First-principles data

the (010) GaIrO4 surface (Cmmm) was studied in r2SCAN meta-GGA, where its vacuum work function equals 6.69 eV.
Within r2SCAN meta-GGA, the (114) SrCu2Al2 surface (I4/mmm) is found to have a vacuum work function of 3.28 eV.
Within r2SCAN+rVV10, the (110) surface of CoZn3 (Pm-3m) is found to have a vacuum work function of 4.01 eV.
Within r2SCAN meta-GGA, the (110) VFeRuAl surface (F-43m) (spin-paired calculation) is found to have a vacuum work function of 4.73 eV.
The (001) surface of LaSc3Ge2 (P4/nmm) was studied in r2SCAN meta-GGA, where its vacuum work function equals 2.59 eV.
The (10-11) surface of Cu11As (P-3m1) was studied in r2SCAN meta-GGA, where its vacuum work function equals 4.54 eV.
the (210) ScNi4As2 surface (P4_2/mnm) (spin-paired calculation) was studied in r2SCAN meta-GGA, where its vacuum work function equals 3.99 eV.
Within r2SCAN meta-GGA, the (112) NiPd4 surface (I4/m) is found to have a vacuum work function of 4.73 eV.
the (001) Ir2TlAs2 surface (I4/mmm) was studied in r2SCAN meta-GGA, where its vacuum work function equals 3.28 eV.
the (110) Fe2GaB2 surface (I4_1/amd) was studied in r2SCAN meta-GGA, where its vacuum work function equals 4.58 eV.
Within r2SCAN meta-GGA, the (001) LaCoGe surface (P4/nmm) (spin-paired calculation) is found to have a vacuum work function of 2.14 eV.
the (130) Zr3P surface (P4_2/n) was studied in r2SCAN meta-GGA, where its vacuum work function equals 3.44 eV.